Q: What does PBEsol give for ScInSi2O7 (space group C2/c)?
A: The E_form is -2.8 eV atom⁻¹.

Q: What does PET-OMAD-S (machine-learned potential) give for orthorhombic Y3In5N8 (space group Cmm2) (biaxially strained by +1.2% in the (001) plane)?
A: The average volume per atom is 13 A^3/atom.

Q: What does PBEsol give for monoclinic ordered Ga0.75Al0.25As (space group Cm) (biaxially strained by +1% in the (001) plane)?
A: The average volume per atom is 23 A^3/atom.

Task: estimate the PBE result for PbSiO4 (space group C2221).
Answer: electron band mass 0.80 m_0